{"formula": "gas-phase reaction CH3CH(CH3)NHCCH → CH3CHCH2 + CHCNH2", "xc": "PBE0-D3(BJ)", "remark": "the same calculation in ωB97M-V missed its lab check on main-group barriers", "activation enthalpy at 298 K (one step) [kJ/mol]": 270.9, "activation entropy at 298 K and 1 bar (one step) [J/(mol K)]": 21}
{"formula": "NiSi(010) (clean surface, Pnma indexing, b = shortest axis)", "case": "C atom (in CH3; bonded to 3 H, and to Si of the surface) of reacted AlMe3 (split into C2H6Al (on Ni and Si) and CH3 (on Si)), coverage 0.89 per nm²", "xc": "PBEsol ΔSCF on r2SCAN+rVV10 geometries", "remark": "not checked against measurements; the thin slab distorts; the surface is metastable, as it has a lower form; other products may be lower", "core-level C 1s binding-energy shift (relative to C bonded to 3 H and Al in gaseous AlMe3, after adding the adsorbate-free surface's work function) [eV]": -1.21}